Simulation summary

Compound  System  Functional  Shortest O–Ru distance between the molecule and the surface (O in the molecule, Ru in the surface) [Å]  Shortest Hf–Ru distance between the molecule and the surface (Hf in the molecule, Ru in the surface) [Å]  Vertical position of the precursor's Hf atom relative to the topmost non-hydrogen atom of the unperturbed layer, positive above [Å]  Adsorbate net charge from Bader analysis [e]
pristine Ru(0001)  tetrakis(tert-butoxo)hafnium adsorbed on a full inhibitor layer of aniline (bound by aniline → C6H6N* + ½ H2; 1.9 per nm²), less one molecule per cell,, A = 1.57 nm² per cell  r2SCAN+rVV10  2.16  2.93  0.7  -0.13